Computed values

crystal; space group; case; theory; remark; result
Ba₆NaCd₂In₃; Immm, no. 71; +1% biaxial strain in the (010) plane; HISS+SOC; -; "density of states within about 0.4 eV of the Fermi level 0.709 states/eV per atom; energy relative to the unstrained cell 0.829 meV/atom; mean in-plane stress, positive in tension 0.284 GPa"
CsZn₄BiAs₂; P4/mmm, no. 123; +2% uniaxial strain along [001]; HISS; doubtful; computed smallest direct gap 0.410 eV
CdAl₄P₄Te; R3m, no. 160; +2% uniaxial strain along [11-20]; LDA; -; volume 22.3 Å³/atom
SrRuFeB₂; I4̄m2, no. 119; -; LDA; -; "density of states within about 0.2 eV of the Fermi level 0.690 states/eV per atom; spin polarisation near the Fermi level -20.73 %; largest spin moment on one atom 1.113 μB"
Ba₂SnOS₃; Immm, no. 71; -; optB88-vdW; -; hole mass (harmonic mean over directions) 0.644 m_e
SrRuIrS6; P312; -; optB88-vdW; doubtful: it relaxed to a cell whose proportions differ from the given one's by over 8%; formation energy -0.79 eV/atom
HgSc4As4Se; R3m; -; HSE06; -; volume 28.6 Å³/atom
KNaTa₂O₆; Fm3̄m, no. 225; -4.5% biaxial strain in the (001) plane, other dimensions held; r²SCAN; -; "energy relative to the unstrained cell 104.6 meV/atom; mean in-plane stress, positive in tension -33.14 GPa"
Ta₃NbCo₂; Fmm2, no. 42; -; PBEsol; -; formation energy -0.25 eV/atom
NbTiVSi₆; Fmm2, no. 42; -; PET-OMAD-S (machine-learned potential); -; volume 13.7 Å³/atom
In₂NAs; P3m1, no. 156; +1.5% biaxial strain in the (10-10) plane; PET-MAD-S 1.6 (machine-learned potential); -; "energy relative to the unstrained cell 4.130 meV/atom; mean in-plane stress, positive in tension 2.062 GPa"
Na2Al2Po3Te; Fmm2; -; r²SCAN; -; "mean electronic relative permittivity 7.656; long-wavelength refractive index (mean over directions) 2.767"
MgBeZnSe3; P3m1; -; r²SCAN; -; volume 22.0 Å³/atom
Sr2IrCuN2; Pmmm; on the lattice of Ca2IrCuN2; HSE06; -; computed band gap 0.00 eV
Hf₄PdAg; Cmmm, no. 65; -; MACE-MPA-0 (machine-learned potential); -; volume 20.0 Å³/atom
InAlPAs; Pmm2, no. 25; +3% biaxial strain in the (001) plane, other dimensions held; PBEsol; -; "energy relative to the unstrained cell 19.64 meV/atom; mean in-plane stress, positive in tension 4.125 GPa"
Ir₃Ga₂Al; P4/mmm, no. 123; -; BEEF-vdW; -; lowest optical phonon at the zone centre (negative if imaginary) 66.80 cm⁻¹
LaYSe4; C2/m; -; PET-OMAD-S+D3(BJ) (machine-learned potential); -; bulk modulus 58 GPa
RuNi₂Ge₃; P4/mmm, no. 123; -; PBEsol; -; volume 12.9 Å³/atom
NbPt; P4/mmm; -; AM05; -; lowest optical phonon at the zone centre (negative if imaginary) 146.0 cm⁻¹
Sn2SSe3; C2; -; r²SCAN+D3(BJ)-ATM; -; hole mass (harmonic mean over directions) 0.476 m_e
FeIrCu2; P4mm; -; PBEsol; not the ground state; volume 11.9 Å³/atom
PtInF₆; C2/m, no. 12; -; optB88-vdW; -; lowest optical phonon at the zone centre (negative if imaginary) 78.44 cm⁻¹
Fr₂AgAu₅S₄; P1̄, no. 2; -; PBEsol; -; mean distance from Au to its 2 nearest neighbours 2.319 Å
CdIn₂SiAs₂P₂; Fmm2, no. 42; -; optB88-vdW; doubtful: it includes the strain energy of another functional's geometry; energy of mixing from CdIn2SiAs4 and CdIn2SiP4 in the I-42m structure 7.204 meV/atom
MgZn2Se3; Pmn21; on the lattice of MgZn2S3; HSE06; -; computed smallest direct gap 3.404 eV
FePd2Cu; P4/mmm; -; PET-OMat-S (machine-learned potential); -; volume 13.8 Å³/atom
CaAg₄Sb₂; R3̄m, no. 166; -; MACE-MPA-0 (machine-learned potential); -; "elastic constant C44 11.14 GPa; Poisson's ratio (Hill average) 0.394; longitudinal speed of sound in a polycrystal 2.944 km/s; transverse speed of sound in a polycrystal 1.230 km/s; elastic Debye temperature 146.1 K"
YAuSTe; R3̄m, no. 166; -; BEEF-vdW; -; hole mass (harmonic mean over directions) 0.692 m_e
Hf3TaNb2Au2; I4mm; -; PET-OMat-S (machine-learned potential); -; bulk modulus 140 GPa
chromium monogermanide (CrGe); P2₁3, no. 198; +1.5% biaxial strain in the (001) plane, other dimensions held; r²SCAN; -; "mean distance to the nearest neighbour 2.490 Å; shortest distance from Ge to its first shell of neighbours 2.490 Å; longest distance from Ge to its first shell of neighbours 3.017 Å"
CuPtAl₂; Pmmm, no. 47; -; PBEsol; -; "Poisson's ratio (Hill average) 0.388; longitudinal speed of sound in a polycrystal 4.704 km/s; transverse speed of sound in a polycrystal 2.010 km/s; elastic Debye temperature 282.9 K"